DFT results

Br1 Li1 O4, 2D sheet by PBEsol → E<sub>vac</sub> − E<sub>VBM</sub> 8.30 eV
Mn5Ni3Al5 in R3m by PBE → mean atomic volume 13.0 Å³/atom
Cd1 Pb1 S2 in P3m1, No. 156 by PET-OMat-S (machine-learned potential) → mean atomic volume 30.8 Å³/atom
Li1 P1 S4 Zn1 in I-4, No. 82, 0.5 GPa by HSE06@PBE → calculated direct band gap 4.179 eV
Se2 Sn1, 2D sheet, isotropic in-plane strain of +6% by PBE → average electron effective mass 0.39 m_0
WO3 in P4/nmm by PBE0@PBE (remark: doubtful: the k-mesh, or the interpolation on it, may be too coarse) → calculated direct band gap 2.805 eV; vs experimental value: WO3 (P21/c): smallest direct gap 3.5 eV (direct optical gap, photoelectrochemical)
NbW2C3 in P-6m2, P3m1 order with 33% unlike pairs by PBEsol → heat of formation -0.07 eV/atom
LaPtBi in F-43m, on the lattice of LuPtBi by HSE06 → calculated band gap 1.02 eV